Calculated properties

Within binary-encounter-Bethe (BEB) theory on Hartree-Fock orbitals with an ωB97M-V threshold, gaseous AsCl2(SH) (name: dichloro(sulfanyl)arsine) (remark: not checked against measurements) is found to have a total electron ionization cross section at 100 eV of 12.6 Å², a total electron ionization cross section at 200 eV of 9.59 Å², a total electron ionization cross section at 500 eV of 5.41 Å² and a total electron ionization cross section at 1000 eV of 3.23 Å². Within binary-encounter-Bethe (BEB) theory on Hartree-Fock orbitals with an ωB97M-V threshold, gaseous CrOCl4 (name: tetrachlorooxochromium) (remark: not checked against measurements; its ionization threshold is unsure; Hartree-Fock's electronic state may differ from DFT's; spin-contaminated) is found to have a total electron ionization cross section at 100 eV of 15.0 Å², a total electron ionization cross section at 200 eV of 12.3 Å², a total electron ionization cross section at 500 eV of 7.39 Å² and a total electron ionization cross section at 1000 eV of 4.53 Å². gaseous SiF2ClI (name: chlorodifluoroiodosilane) was studied in binary-encounter-Bethe (BEB) theory on Hartree-Fock orbitals with an ωB97M-V threshold (remark: not checked against measurements), where its total electron ionization cross section at 100 eV equals 11.1 Å², its total electron ionization cross section at 200 eV equals 8.91 Å², its total electron ionization cross section at 500 eV equals 5.30 Å² and its total electron ionization cross section at 1000 eV equals 3.24 Å². gaseous MoO2Cl(NH2) (name: amidochlorodioxomolybdenum) was studied in binary-encounter-Bethe (BEB) theory on Hartree-Fock orbitals with an ωB97M-V threshold (remark: not checked against measurements; Hartree-Fock's electronic state may differ from DFT's), where its total electron ionization cross section at 100 eV equals 11.2 Å², its total electron ionization cross section at 200 eV equals 9.41 Å², its total electron ionization cross section at 500 eV equals 5.78 Å² and its total electron ionization cross section at 1000 eV equals 3.57 Å².